Computed values

Formula	System	Method	Remark	Initial-state contribution to the O 1s binding energy shift from the average over O atoms in the defect-free film [eV]	Defect-induced initial-state shift in the O 1s binding energy of the same atom [eV]
non-crystalline In–Ga–Zn oxide with [In]:[Ga]:[Zn] = 4:1:1	O atom (bonded to 3 In and 1 Zn; 3.24 Å from the defect) at interstitial H (charge -1; as a hydroxyl; nearest metals Zn at 2.4 Å, In at 2.7 Å, In at 3.1 Å, Ga at 3.1 Å and Ga at 3.2 Å)	r2SCAN	not checked against measurements; a learned potential made the glass; it may ionize in a larger cell; metals trap two of the electrons, and in HSE06 such forms are almost never as stable as charge +1; includes a lasting rearrangement of the glass; without the cell's charged background, about 0.2 eV higher per unit of positive charge; with the core hole its sign may differ	0.09	0.20
a-GaZnO (Ga:Zn = 2:1)	O atom (bonded to 2 Ga and 1 Zn; 3.93 Å from the defect) at interstitial H (charge -1; as a hydroxyl; nearest metals Ga at 2.3 Å, Zn at 2.4 Å, Ga at 2.5 Å, Ga at 2.5 Å and Zn at 2.7 Å)	r2SCAN	not checked against measurements; a learned potential made the glass; metals trap two of the electrons; includes a lasting rearrangement of the glass; without the cell's charged background, about 0.2 eV higher per unit of positive charge; with the core hole its sign may differ	-0.03	0.12
non-crystalline In–Ga–Zn oxide with [In]:[Ga]:[Zn] = 5:1:6	O atom (bonded to 2 In and 2 Zn; 3.11 Å from the defect) at an O vacancy (charge 0; the missing O was bonded to 2 In and 2 Zn; nearest metals In at 1.8 Å, In at 1.9 Å, Zn at 2.0 Å, Zn at 2.6 Å and Ga at 3.7 Å)	r2SCAN	not checked against measurements; a learned potential made the glass; with the core hole its sign may differ	0.19	0.15
a-InGaO (In:Ga = 1:5)	O atom (bonded to 3 Ga; 3.07 Å from the defect) at an O vacancy (charge +2; the missing O was bonded to 3 Ga; nearest metals Ga at 1.9 Å, Ga at 1.9 Å, Ga at 2.0 Å, Ga at 3.5 Å and Ga at 3.6 Å)	r2SCAN	not checked against measurements; a learned potential made the glass; without the cell's charged background, about 0.2 eV higher per unit of positive charge; with the core hole its sign may differ	0.36	0.29